compound; symmetry; case; method; result; lab value
Sn3Ge5; Amm2, orthorhombic; neutral vacancy on the Ge sublattice (VGe) (site 3 of 4), 32-atom supercell; r²SCAN+rVV10; electronic DOS in a window of about ±0.4 eV centered on the Fermi energy 0.249 states/eV per atom; -
AlBP2; P3m1; -; PBEsol; V/N 15.8 Å^3/atom; -
(010)-oriented AlGa4As5 surface; Cm, monoclinic; thickness t = 4.1 Å; HSE06@PBE; theoretical bandgap energy 2.29 eV; Al0.2Ga0.8As (alloy, F-43m): band gap = 1.7 eV (film, host layers of quantum well solar cell)
(100)-oriented HgAg2SiTe4 surface; I-42m, tetragonal; thickness t = 12.4 Å; MACE-MPA-0 (machine-learned potential); surface energy per unit area 0.33 J m⁻²; -
ScGaN2; R-3m; -; mBJ; "theoretical largest energy gap near the Fermi level 2.444 eV; theoretical occupied-unoccupied gap 2.444 eV"; -
AgNaGeS3; P21, monoclinic; -; MACE-MPA-0 (machine-learned potential); "VRH shear modulus G 9.73 GPa; polycrystalline Young's modulus (Hill) 26.72 GPa; maximum zone-centre vibrational frequency of the computational cell 384.6 cm-1; Poisson's ratio (Hill) 0.372; speed of sound (longitudinal, polycrystalline) 3.769 km/s; transverse wave speed cT in a polycrystalline solid 1.700 km/s"; -
BiSb3Se2Te4; Pm, monoclinic; 2D sheet, 2 monolayers; PBE+D3(BJ); electron affinity (EA) 4.42 eV; -
MoHf3C4; R-3m, rhombohedral; neutral Mo-on-Hf antisite defect (MoHf) (site 1 of 2), 32-atom supercell, elemental reference states; PBEsol; formation energy E_f 2.22 eV; -